a single W adatom on Ru(0001) with a quarter monolayer of S | RPBE (remark: not checked against measurements; the added element's arrangement is assumed) | ΔE_hop, easy direction 0.922 eV
single Ru adatom on the Mo(110) surface alloy with 25 at.% Au in the outermost layer | RPBE (remark: not checked against measurements; the added element's arrangement is assumed) | ΔE_hop, easy direction 1.359 eV | activation barrier for atomic exchange between the adatom and the surface layer 0.687 eV
single Rh adatom on clean TiN(100) | RPBE (remark: the same calculation in r2SCAN+rVV10 missed its lab check on barriers; the program warned about an electronic state) | ΔE_hop, easy direction 0.447 eV
individual Mo atom on the (110) surface of W | r²SCAN+rVV10 (remark: this method missed its lab check on barriers) | ΔE_hop, easy direction 0.815 eV
single Ru atom adsorbed on the pristine β-Mo2N(001) surface | rev-vdW-DF2 (remark: the same calculation in r2SCAN+rVV10 missed its lab check on barriers) | ΔE_hop, easy direction 0.856 eV
single Mo adatom on the Ta(110) surface alloy with 25 at.% Ga in the outermost layer | r²SCAN+rVV10 (remark: not checked against measurements; the added element's arrangement is assumed) | ΔE_hop, easy direction 1.426 eV | activation barrier for atomic exchange between the adatom and the surface layer 1.180 eV
single rhodium adatom on rhodium (111) with antimony on a quarter of the top-layer lattice sites | PBEsol (remark: not checked against measurements; the added element's arrangement is assumed) | ΔE_hop, easy direction 0.167 eV
single O adatom on clean GaN(10-10) | HSE06//r²SCAN+rVV10 (remark: the same calculation in r2SCAN+rVV10 missed its lab check on barriers) | ΔE_hop, easy direction 1.241 eV | ΔE_hop, second easiest direction 1.251 eV
a single Pt adatom on Cu(100) | PBEsol (remark: the same calculation in r2SCAN+rVV10 missed its lab check on barriers) | ΔE_hop, easy direction 1.022 eV | activation barrier for atomic exchange between the adatom and the surface layer 0.798 eV
a single Si adatom on bare AlN(10-10) | HSE06//r²SCAN+rVV10 (remark: the same calculation in r2SCAN+rVV10 missed its lab check on barriers) | ΔE_hop, easy direction 0.085 eV | ΔE_hop, second easiest direction 2.098 eV
single Mo adatom on monolayer MoS2 under 3% of biaxial tension | rev-vdW-DF2 (remark: the same calculation in r2SCAN+rVV10 missed its lab check on barriers; assumes that the spin changes freely along the path) | ΔE_hop, easy direction 2.013 eV
isolated Pt adatom on Pt(111) with 0.25 ML O | r²SCAN+rVV10 (remark: not checked against measurements; the adatom is metastable, as it's lower once it enters or rearranges the surface; the program warned about an electronic state; the added element's arrangement is assumed) | ΔE_hop, easy direction 0.728 eV
adsorbed Cu monomer on Ti(0001) stretched biaxially by 1.5% | PBEsol (remark: not checked against measurements) | ΔE_hop, easy direction 0.029 eV
individual W atom on the (100) surface of Ir | RPBE (remark: the same calculation in r2SCAN+rVV10 missed its lab check on barriers) | ΔE_hop, easy direction 1.580 eV | activation barrier for atomic exchange between the adatom and the surface layer 0.847 eV
Cl/graphene (single adatom) | PBEsol (remark: the same calculation in r2SCAN+rVV10 missed its lab check on barriers) | ΔE_hop, easy direction 0.013 eV
single Mo adatom on clean TaC(100) | RPBE (remark: the same calculation in r2SCAN+rVV10 missed its lab check on barriers) | ΔE_hop, easy direction 0.242 eV
isolated W_ad on θ-TaN(0001) (clean, Ta termination) | r²SCAN+rVV10 (remark: this method missed its lab check on barriers; the slab's magnetism may be an artefact) | ΔE_hop, easy direction 0.381 eV
adsorbed Ir monomer on Co(0001) stretched biaxially by 1.5% | RPBE (remark: not checked against measurements) | ΔE_hop, easy direction 0.152 eV
single ruthenium adatom on the bare NiSi(010) surface indexed in the Pnma setting with b as the smallest lattice parameter | r²SCAN+rVV10 (remark: this method missed its lab check on barriers; probably depends on the cell's size; the thin slab distorts; the surface is metastable, as it has a lower form) | ΔE_hop, easy direction 1.889 eV | ΔE_hop, second easiest direction 3.311 eV